DFT results

1. Pb4PtS2Se3 (space group R3m, rhombohedral): DFT-r2SCAN calculated band gap 0.00 eV
2. SrHg5P4 (space group P-3m1, trigonal): optB86b-vdW (remark: doubtful: it includes the strain energy of another functional's geometry) formation energy 0.00 eV/atom
3. ThCr2Ge2 (space group I4/mmm, tetragonal): DFT-PBEsol formation energy -0.36 eV/atom
4. Sc5In3 (space group I4/mmm, tetragonal): MACE-MPA-0 (machine-learned potential) volume 23.2 Å³/atom
5. TiPt2Se6 (space group C2/m), on the lattice of SnPt2Se6: HSE06+D3(BJ) calculated smallest direct gap 0.916 eV
6. ScIn3S6 (space group R32, rhombohedral), ordering with R32 symmetry, 50% of pairs unlike: PET-MAD-S 1.6 (machine-learned potential) formation energy -1.11 eV/atom
7. MgHg3Se4 (space group C2/m, monoclinic): DFT-r2SCAN hole mass (harmonic mean over directions) 0.388 m_e
8. Mg2VO3 (space group Immm, orthorhombic), +2% axial strain in the [010] direction: DFT-PBEsol magnetic moment 0.00 μB/atom
9. Cd2In3MnS8 (space group R-3m, rhombohedral): DFT-r2SCAN magnetic moment 0.29 μB/atom
10. MnNbO3 (space group R-3c, rhombohedral), FM: DFT-PBEsol magnetic moment 0.82 μB/atom
11. HfTi2SiO8 (space group Immm, orthorhombic): SevenNet-0+D3(BJ) (machine-learned potential) volume 10.3 Å³/atom
12. Ca2OsBiO6 (space group R-3, rhombohedral): HSE12 magnetic moment 0.30 μB/atom